LAK on r²SCAN geometries run on amorphous InGaZnO4 generated with a cooling rate of 270 K/ps, Ga atom (bonded to 5 O; 3.61 Å from the defect) at interstitial H (charge -1; as a hydroxyl; nearest metals Ga at 2.2 Å, In at 2.6 Å, In at 2.6 Å, Zn at 2.9 Å and In at 3.4 Å) (remark: such values missed their lab check; a learned potential made the glass; it may ionize in a larger cell; metals trap two of the electrons, and in HSE06 such forms are almost never as stable as charge +1) finished: ⁷¹Ga quadrupole coupling C_Q (eQV_zz/h) = 12.2 MHz
RPBE on r²SCAN+rVV10 geometries run on one Sb atom on free-standing monolayer 1T-HfSe2 with one Se vacancy in the upper face (remark: not checked against measurements; may not be converged) finished: ΔE‡ for downward passage through the sheet, relative to the landing site on the upper face = 3.50 eV, energy barrier for penetration through the sheet from below, measured from the landing site = 1.28 eV
harmonic transition-state theory on RPBE//rev-vdW-DF2 run on BH2OC(CF3)(CHC(CF3)(O))(ads) → BHOC(CF3)(CHC(CF3)(O))(ads) + H(ads) on Cu(111) finished: log10 of the backward rate constant in site⁻¹ s⁻¹ at 300 °C and unit coverages = 10.5, reactive sticking coefficient at 300 °C (log10) = -22.9
r²SCAN run on a-InGaZnO (In:Ga:Zn = 2:1:1), O atom (of a hydroxyl; neighbours Zn at 1.92 Å (which has 4 O), In at 2.28 Å (6 O), In at 2.33 Å (5 O); H at 0.991 Å; 0.99 Å from the defect) at interstitial H (charge -1; as a hydroxyl; nearest metals Zn at 2.4 Å, Zn at 2.5 Å, In at 2.6 Å, In at 2.8 Å and In at 3.0 Å) (remark: such values missed their lab check; a learned potential made the glass; metals trap two of the electrons, and in HSE06 such forms are almost never as stable as charge +1) finished: ¹⁷O quadrupole coupling constant (C_Q) = -4.15 MHz, electric field gradient asymmetry parameter = 0.78